DFT results

amorphous In2O3, O atom (bonded to 4 In; 3.99 Å from the defect) at an O vacancy (charge 0; the missing O was bonded to 3 In; nearest metals In at 1.5 Å, In at 1.8 Å, In at 3.0 Å, In at 3.6 Å and In at 3.7 Å) / r2SCAN (remark: not checked against measurements; a learned potential made the glass; with the core hole its sign may differ) / initial-state O 1s binding-energy shift (relative to its element's mean in the defect-free film): 0.10 eV / initial-state O 1s binding-energy shift (relative to the same atom without the defect): -0.18 eV
amorphous In-Zn oxide (In:Zn = 1:5), O atom (bonded to 1 In and 3 Zn; 2.76 Å from the defect) at an O vacancy (charge +2; the missing O was bonded to 4 Zn; nearest metals Zn at 2.0 Å, Zn at 2.4 Å, Zn at 2.4 Å, Zn at 2.5 Å and Zn at 3.2 Å) / r2SCAN (remark: not checked against measurements; a learned potential made the glass; includes a lasting rearrangement of the glass; without the cell's charged background, about 0.2 eV higher per unit of positive charge; with the core hole its sign may differ) / initial-state O 1s binding-energy shift (relative to its element's mean in the defect-free film): 0.20 eV / initial-state O 1s binding-energy shift (relative to the same atom without the defect): 0.55 eV
amorphous InGaZnO₄, O atom (bonded to 3 Ga; 3.94 Å from the defect) at an O vacancy (charge +2; the missing O was bonded to 3 In and 1 Ga; nearest metals In at 2.2 Å, Ga at 2.2 Å, In at 2.4 Å, In at 2.9 Å and Zn at 3.5 Å) / r2SCAN (remark: not checked against measurements; a learned potential made the glass; without the cell's charged background, about 0.2 eV higher per unit of positive charge; with the core hole its sign may differ) / initial-state O 1s binding-energy shift (relative to its element's mean in the defect-free film): 0.89 eV / initial-state O 1s binding-energy shift (relative to the same atom without the defect): 0.15 eV
amorphous In-Ga-Zn oxide (In:Ga:Zn = 2:3:1), O atom (bonded to 2 In and 1 Ga; 3.05 Å from the defect) at an O vacancy holding two H (charge +2; as one H on metal and a hydroxyl; the missing O was bonded to 2 In, 1 Ga and 1 Zn; nearest metals Ga at 1.8 Å, In at 2.2 Å, Zn at 2.5 Å, In at 2.5 Å and In at 3.6 Å) / r2SCAN (remark: not checked against measurements; a learned potential made the glass; without the cell's charged background, about 0.2 eV higher per unit of positive charge; with the core hole its sign may differ) / initial-state O 1s binding-energy shift (relative to its element's mean in the defect-free film): -0.61 eV / initial-state O 1s binding-energy shift (relative to the same atom without the defect): 0.07 eV
amorphous In-Ga-Zn oxide (In:Ga:Zn = 2:1:3), O atom (bonded to 1 Ga and 2 Zn; 2.95 Å from the defect) at an O vacancy holding one H (charge -1; as H on metal; the missing O was bonded to 2 In, 1 Ga and 1 Zn; nearest metals In at 2.1 Å, Zn at 2.1 Å, Ga at 2.1 Å, In at 2.2 Å and Zn at 3.3 Å) / r2SCAN (remark: not checked against measurements; a learned potential made the glass; metals trap two of the electrons, and in HSE06 such forms are almost never as stable as charge +1; includes a lasting rearrangement of the glass; without the cell's charged background, about 0.2 eV higher per unit of positive charge; with the core hole its sign may differ) / initial-state O 1s binding-energy shift (relative to its element's mean in the defect-free film): 0.10 eV / initial-state O 1s binding-energy shift (relative to the same atom without the defect): -0.08 eV
amorphous phase of In-Ga-Zn-O with 1:3:2 cation stoichiometry, O atom (bonded to 3 Ga; 2.84 Å from the defect) at an O vacancy holding one H (charge +1; as H on metal; the missing O was bonded to 1 Ga and 3 Zn; nearest metals Ga at 1.7 Å, Zn at 2.1 Å, Zn at 2.1 Å, Zn at 2.3 Å and Ga at 3.0 Å) / r2SCAN (remark: not checked against measurements; a learned potential made the glass; without the cell's charged background, about 0.2 eV higher per unit of positive charge; with the core hole its sign may differ) / initial-state O 1s binding-energy shift (relative to its element's mean in the defect-free film): 0.62 eV / initial-state O 1s binding-energy shift (relative to the same atom without the defect): 0.08 eV
amorphous phase of In-Ga-Zn-O with 2:1:2 cation stoichiometry, O atom (bonded to 2 In and 1 Ga; 3.12 Å from the defect) at an O vacancy (charge 0; the missing O was bonded to 3 In and 1 Ga; nearest metals Ga at 1.6 Å, In at 1.9 Å, In at 2.4 Å, In at 2.4 Å and Ga at 3.5 Å) / r2SCAN (remark: not checked against measurements; a learned potential made the glass; with the core hole its sign may differ) / initial-state O 1s binding-energy shift (relative to its element's mean in the defect-free film): -0.36 eV / initial-state O 1s binding-energy shift (relative to the same atom without the defect): 0.14 eV
amorphous In-Ga mixed oxide with a molar In-to-Ga ratio of 3:1, O atom (bonded to 4 In; 2.96 Å from the defect) at interstitial H (charge +1; as a hydroxyl; nearest metals In at 2.4 Å, Ga at 2.7 Å, In at 2.7 Å, In at 2.8 Å and In at 2.9 Å) / r2SCAN (remark: not checked against measurements; a learned potential made the glass; without the cell's charged background, about 0.2 eV higher per unit of positive charge; with the core hole its sign may differ) / initial-state O 1s binding-energy shift (relative to its element's mean in the defect-free film): -0.24 eV / initial-state O 1s binding-energy shift (relative to the same atom without the defect): 0.14 eV
amorphous In-Ga mixed oxide with a molar In-to-Ga ratio of 1:1, O atom (bonded to 2 In and 2 Ga; 3.95 Å from the defect) at an O vacancy (charge +2; the missing O was bonded to 1 In and 2 Ga; nearest metals In at 2.1 Å, Ga at 2.2 Å, Ga at 2.3 Å, Ga at 2.7 Å and Ga at 3.2 Å) / r2SCAN (remark: not checked against measurements; a learned potential made the glass; includes a lasting rearrangement of the glass; without the cell's charged background, about 0.2 eV higher per unit of positive charge; with the core hole its sign may differ) / initial-state O 1s binding-energy shift (relative to its element's mean in the defect-free film): 0.54 eV / initial-state O 1s binding-energy shift (relative to the same atom without the defect): 0.49 eV
amorphous phase of In-Ga-Zn-O with 2:1:1 cation stoichiometry, O atom (bonded to 3 In and 1 Zn; to 2 In and 1 Zn without the defect; 2.54 Å from the defect) at interstitial H (charge -1; as H on metal; nearest metals Zn at 1.6 Å, In at 2.0 Å, In at 2.4 Å, Zn at 2.8 Å and Ga at 3.7 Å) / r2SCAN (remark: not checked against measurements; a learned potential made the glass; usually not the lowest form at this charge; includes a lasting rearrangement of the glass; without the cell's charged background, about 0.2 eV higher per unit of positive charge; with the core hole its sign may differ) / initial-state O 1s binding-energy shift (relative to its element's mean in the defect-free film): -0.82 eV / initial-state O 1s binding-energy shift (relative to the same atom without the defect): -0.27 eV
amorphous In-Ga-Zn oxide (In:Ga:Zn = 4:1:1), O atom (bonded to 2 In and 1 Zn; 3.17 Å from the defect) at interstitial H (charge -1; as H on metal; nearest metals In at 1.8 Å, In at 2.1 Å, Zn at 2.2 Å, Zn at 2.8 Å and Ga at 3.0 Å) / r2SCAN (remark: not checked against measurements; a learned potential made the glass; the structure isn't a minimum in HSE06; usually not the lowest form at this charge; without the cell's charged background, about 0.2 eV higher per unit of positive charge; with the core hole its sign may differ) / initial-state O 1s binding-energy shift (relative to its element's mean in the defect-free film): -0.93 eV / initial-state O 1s binding-energy shift (relative to the same atom without the defect): 0.04 eV
amorphous phase of In-Ga-Zn-O with 1:2:1 cation stoichiometry, O atom (bonded to 1 In and 2 Ga; 3.19 Å from the defect) at an O vacancy holding two H (charge +2; as one H on metal and a hydroxyl; the missing O was bonded to 1 In, 2 Ga and 1 Zn; nearest metals Zn at 1.8 Å, In at 2.0 Å, Ga at 2.4 Å, Ga at 2.8 Å and Ga at 3.2 Å) / r2SCAN (remark: not checked against measurements; a learned potential made the glass; includes a lasting rearrangement of the glass; without the cell's charged background, about 0.2 eV higher per unit of positive charge; with the core hole its sign may differ) / initial-state O 1s binding-energy shift (relative to its element's mean in the defect-free film): 0.09 eV / initial-state O 1s binding-energy shift (relative to the same atom without the defect): 0.11 eV
amorphous In-Ga mixed oxide with a molar In-to-Ga ratio of 2:1, O atom (neighbours Ga at 1.94 Å (which has 5 O), In at 2.01 Å (5 O), In at 2.06 Å (4 O); 3.83 Å from the defect) at interstitial H (charge -1; as H on metal; nearest metals In at 1.9 Å, In at 1.9 Å, In at 2.8 Å, In at 3.0 Å and In at 3.3 Å) / r2SCAN (remark: not checked against measurements; a learned potential made the glass; usually not the lowest form at this charge; includes a lasting rearrangement of the glass; without the cell's charged background, about 0.2 eV higher per unit of positive charge; with the core hole its sign may differ) / initial-state O 1s binding-energy shift (relative to its element's mean in the defect-free film): -0.35 eV / initial-state O 1s binding-energy shift (relative to the same atom without the defect): -0.85 eV
amorphous phase of In-Ga-Zn-O with 3:1:1 cation stoichiometry, O atom (bonded to 3 In and 1 Ga; 2.66 Å from the defect) at an O vacancy (charge 0; the missing O was bonded to 3 In; nearest metals In at 1.7 Å, In at 1.8 Å, In at 2.2 Å, In at 3.2 Å and Ga at 3.6 Å) / r2SCAN (remark: not checked against measurements; a learned potential made the glass; with the core hole its sign may differ) / initial-state O 1s binding-energy shift (relative to its element's mean in the defect-free film): 0.01 eV / initial-state O 1s binding-energy shift (relative to the same atom without the defect): 0.21 eV
amorphous In-Zn mixed oxide with a molar In-to-Zn ratio of 2:1, O atom (neighbours In at 2.08 Å (which has 6 O), In at 2.10 Å (5 O), In at 2.14 Å (5 O); 2.88 Å from the defect) at an O vacancy (charge 0; the missing O was bonded to 3 In; nearest metals In at 1.6 Å, In at 2.0 Å, In at 2.3 Å, In at 3.6 Å and In at 3.6 Å) / r2SCAN (remark: not checked against measurements; a learned potential made the glass; it may ionize in a larger cell; with the core hole its sign may differ) / initial-state O 1s binding-energy shift (relative to its element's mean in the defect-free film): -0.03 eV / initial-state O 1s binding-energy shift (relative to the same atom without the defect): 0.18 eV
amorphous phase of In-Ga-Zn-O with 3:1:2 cation stoichiometry, O atom (of a hydroxyl; neighbours In at 2.32 Å (which has 6 O), In at 2.34 Å (6 O), In at 2.36 Å (6 O); H at 0.972 Å; 0.97 Å from the defect) at interstitial H (charge +1; as a hydroxyl; nearest metals In at 2.6 Å, In at 2.6 Å, In at 2.7 Å, In at 3.1 Å and In at 3.3 Å) / r2SCAN (remark: not checked against measurements; a learned potential made the glass; without the cell's charged background, about 0.2 eV higher per unit of positive charge; with the core hole its sign may differ) / initial-state O 1s binding-energy shift (relative to its element's mean in the defect-free film): 1.24 eV / initial-state O 1s binding-energy shift (relative to the same atom without the defect): 1.70 eV
amorphous Ga-Zn mixed oxide with a molar Ga-to-Zn ratio of 5:1, O atom (of a hydroxyl; neighbours Ga at 1.96 Å (which has 5 O), Ga at 2.02 Å (5 O), Ga at 2.30 Å (5 O); H at 0.974 Å; 0.97 Å from the defect) at interstitial H (charge -1; as a hydroxyl; nearest metals Ga at 2.5 Å, Ga at 2.6 Å, Ga at 2.6 Å, Ga at 2.7 Å and Ga at 2.8 Å) / r2SCAN (remark: not checked against measurements; a learned potential made the glass; metals trap two of the electrons, and in HSE06 such forms are almost never as stable as charge +1; without the cell's charged background, about 0.2 eV higher per unit of positive charge; with the core hole its sign may differ) / initial-state O 1s binding-energy shift (relative to its element's mean in the defect-free film): 1.12 eV / initial-state O 1s binding-energy shift (relative to the same atom without the defect): 1.25 eV
amorphous In-Zn mixed oxide with a molar In-to-Zn ratio of 1:2, O atom (bonded to 2 In and 1 Zn; 3.71 Å from the defect) at an O vacancy holding one H (charge +1; as H on metal; the missing O was bonded to 3 In and 1 Zn; nearest metals Zn at 2.1 Å, In at 2.1 Å, In at 2.6 Å, In at 3.1 Å and In at 3.2 Å) / r2SCAN (remark: not checked against measurements; a learned potential made the glass; without the cell's charged background, about 0.2 eV higher per unit of positive charge; with the core hole its sign may differ) / initial-state O 1s binding-energy shift (relative to its element's mean in the defect-free film): -0.35 eV / initial-state O 1s binding-energy shift (relative to the same atom without the defect): -0.01 eV
amorphous In-Zn mixed oxide with a molar In-to-Zn ratio of 1:1, O atom (bonded to 1 In and 2 Zn; 2.88 Å from the defect) at interstitial H (charge +1; as a hydroxyl; nearest metals Zn at 2.5 Å, Zn at 2.5 Å, In at 2.8 Å, In at 2.9 Å and In at 3.1 Å) / r2SCAN (remark: not checked against measurements; a learned potential made the glass; without the cell's charged background, about 0.2 eV higher per unit of positive charge; with the core hole its sign may differ) / initial-state O 1s binding-energy shift (relative to its element's mean in the defect-free film): -0.15 eV / initial-state O 1s binding-energy shift (relative to the same atom without the defect): 0.03 eV
amorphous In-Ga mixed oxide with a molar In-to-Ga ratio of 1:5, O atom (bonded to 1 In and 3 Ga; 2.81 Å from the defect) at an O vacancy (charge 0; the missing O was bonded to 3 Ga; nearest metals Ga at 1.5 Å, Ga at 1.6 Å, Ga at 2.3 Å, In at 3.1 Å and Ga at 3.4 Å) / r2SCAN (remark: not checked against measurements; a learned potential made the glass; with the core hole its sign may differ) / initial-state O 1s binding-energy shift (relative to its element's mean in the defect-free film): 0.23 eV / initial-state O 1s binding-energy shift (relative to the same atom without the defect): 0.04 eV
amorphous Ga-Zn mixed oxide with a molar Ga-to-Zn ratio of 1:5, O atom (bonded to 1 Ga and 3 Zn; 2.61 Å from the defect) at an O vacancy holding one H (charge +1; as H on metal; the missing O was bonded to 1 Ga and 3 Zn; nearest metals Zn at 1.5 Å, Zn at 2.1 Å, Zn at 2.1 Å, Ga at 2.4 Å and Zn at 3.4 Å) / r2SCAN (remark: not checked against measurements; a learned potential made the glass; without the cell's charged background, about 0.2 eV higher per unit of positive charge; with the core hole its sign may differ) / initial-state O 1s binding-energy shift (relative to its element's mean in the defect-free film): 0.53 eV / initial-state O 1s binding-energy shift (relative to the same atom without the defect): 0.27 eV
amorphous phase of In-Ga-Zn-O with 1:4:1 cation stoichiometry, O atom (bonded to 2 Ga and 1 Zn; 2.72 Å from the defect) at interstitial H (charge -1; as H on metal; nearest metals Ga at 1.5 Å, Zn at 1.7 Å, Ga at 2.9 Å, Ga at 3.3 Å and Ga at 3.4 Å) / r2SCAN (remark: not checked against measurements; a learned potential made the glass; usually not the lowest form at this charge; without the cell's charged background, about 0.2 eV higher per unit of positive charge; with the core hole its sign may differ) / initial-state O 1s binding-energy shift (relative to its element's mean in the defect-free film): -0.21 eV / initial-state O 1s binding-energy shift (relative to the same atom without the defect): -0.32 eV
amorphous phase of In-Ga-Zn-O with 5:1:3 cation stoichiometry, O atom (bonded to 4 In; 3.89 Å from the defect) at an O vacancy holding one H (charge +1; as H on metal; the missing O was bonded to 3 In and 1 Zn; nearest metals In at 2.0 Å, In at 2.2 Å, Zn at 2.2 Å, In at 2.7 Å and In at 3.5 Å) / r2SCAN (remark: not checked against measurements; a learned potential made the glass; without the cell's charged background, about 0.2 eV higher per unit of positive charge; with the core hole its sign may differ) / initial-state O 1s binding-energy shift (relative to its element's mean in the defect-free film): 0.54 eV / initial-state O 1s binding-energy shift (relative to the same atom without the defect): 0.03 eV
amorphous Ga₂O₃, O atom (neighbours Ga at 1.84 Å (which has 4 O), Ga at 1.86 Å (4 O), Ga at 1.91 Å (5 O)), sample 1, generated by quenching, no defect introduced / r2SCAN (remark: not checked against measurements; a learned potential made the glass) / initial-state O 1s binding-energy shift (relative to its element's mean in the defect-free film): -0.21 eV